First-principles data

The (001) surface of Ni3Sb4 in C2/m (10.4 Å film) was studied in DFT (PBEsol), where its workfunction equals 4.51 eV. the α-tungsten disilicide(001) surface (15.7 Å film) was studied in DFT (PBEsol), where its workfunction equals 4.55 eV. When WSi2 (I4/mmm) is measured, the work function is 4.62 eV. Within DFT (PBE), the NiCoSi4(101) surface in No. 123 (9.2 Å film) is found to have a workfunction of 5.09 eV. Within DFT (r2SCAN), the Zr2HfN3(001) surface in No. 139 (20.6 Å film) is found to have a workfunction of 1.95 eV. the orthorhombic dimolybdenum carbide(010) surface (12.0 Å film) was studied in DFT (PBEsol), where its workfunction equals 4.19 eV. Measurements on Mo2C (phase not stated) find a work function of 4.74 eV. the Sn4Ni3(110) surface in No. 12 (11.6 Å film) was studied in DFT (PBE), where its workfunction equals 4.37 eV. the Pb4AuCo(100) surface in No. 97 (10.3 Å film) was studied in DFT-LDA, where its workfunction equals 4.12 eV. the ordered W0.5Mo0.5(100) surface in No. 65 (7.9 Å film) was studied in DFT (PBEsol), where its workfunction equals 4.16 eV. Within DFT-LDA, the AuAgSSe(11-20) surface in No. 160 (4.0 Å film) is found to have a workfunction of 5.88 eV. the strontium subnitride(11-20) surface in No. 166 (5.7 Å film) was studied in DFT (PBE), where its workfunction equals 1.95 eV. Within DFT (PBE), the (11-20) surface of TaSiC2 in R3m (8.0 Å film) is found to have a workfunction of 3.88 eV. A (010)-oriented film of gold monoselenide (about 8 Å thick, with Cu for the outermost Au) was studied in DFT (PBEsol), where its workfunction equals 4.73 eV.